Computed values

HSE06 on r2SCAN geometries gives an O atom (bonded to 1 In, 1 Ga and 2 Zn; 2.53 Å from the defect) at an O vacancy (charge 0; the missing O was bonded to 1 In and 2 Ga; nearest metals Ga at 1.5 Å, Ga at 1.6 Å, In at 2.7 Å, Zn at 3.3 Å and In at 3.5 Å) in amorphous InGaZnO_x (In/Ga/Zn molar ratio 1/3/2) (remark: such values missed their lab check; a learned potential made the glass) a C_Q (e²qQ/h) of ¹⁷O of 2.50 MHz. HSE06 (partly with r2SCAN force constants) + T-matrix and Boltzmann transport predicts that iron at an interstitial site in monoclinic HfO2 (P21/c) (charge state +3, 3 unpaired electrons, free-carrier scattering neglected, defect concentration 1 × 10²⁰ cm⁻³, T = 300 K, RTA) (remark: the same calculation in r2SCAN missed its lab check on dopants that give free carriers; the defect's scattering is probably a little low; leaves out scattering by the defect's spin or reorientation; the host's anharmonic force constants fit less well than usual) has a frequency below which phonons contribute 50% of κL of 2.1 THz and a Λph at 50% cumulative κph of 39 nm. ωB97M-V//ωB97X-D3(BJ) gives loss of Cl⁻ from gaseous RuCl2(NH2)⁻ to give RuCl(NH2) (remark: not checked against measurements) a ΔE_diss(0 K) of 2.15 eV. PBEsol on HSE06 geometries predicts that substitutional silver on the zinc site in B4 ZnO (charge 0, spin 1/2, about C3v symmetry, nucleus: Zn with 4 O at 1.94 to 1.98 Å, 3.3 Å from the atom with the most spin, mean of 6 alike) has an eQV_zz/h (⁶⁷Zn) of -5.46 MHz and a local spin population from Voronoi analysis of 0.002 electrons.